First-principles data

1. orthorhombic PtPd₁₄Fe [#38]: DFT (r2SCAN) net magnetic moment μ 0.58 μB per atom
2. CuCrS2 [R3m]: DFT (r2SCAN) net magnetic moment μ 0.00 μB per atom
3. trigonal RuNiAgF₆ [#163]: r²SCAN+U net magnetic moment μ 0.33 μB per atom
4. monoclinic MnCl₂F [#12]: r²SCAN+U net magnetic moment μ 0.00 μB per atom
5. C5H5CuN3O6 [C2/c]: r²SCAN+rVV10 net magnetic moment μ 0.00 μB per atom
6. tetragonal MnK₂Br₂F₂ [#139]: r²SCAN+U net magnetic moment μ 0.00 μB per atom
7. V3Fe3Al2 [R3m]: DFT (r2SCAN) net magnetic moment μ 0.37 μB per atom
8. Sr2RhSnO6 [P21/c]: DFT (r2SCAN) net magnetic moment μ 0.00 μB per atom
9. orthorhombic Ga₄CoBa [#51]: DFT (r2SCAN) net magnetic moment μ 0.00 μB per atom
10. CaPuI6 [R-3]: r²SCAN+rVV10 net magnetic moment μ 0.50 μB per atom
11. tetragonal InBa₄Te₅ [#79]: r²SCAN+rVV10 net magnetic moment μ 0.00 μB per atom
12. orthorhombic ZnFe₂Zr₆ [#71]: DFT (r2SCAN) net magnetic moment μ 0.00 μB per atom
13. monoclinic Sn₅Co₂Ce₄ [#12]: DFT (r2SCAN) net magnetic moment μ 0.00 μB per atom
14. rhombohedral SnNp₃K₂S₈ [#160]: r²SCAN+rVV10 net magnetic moment μ 0.00 μB per atom
15. monoclinic PdCuAg₂F₆ [#14]: DFT (r2SCAN) net magnetic moment μ 0.00 μB per atom
16. NbNi9Cu2 [P4/mmm]: DFT (r2SCAN) net magnetic moment μ 0.28 μB per atom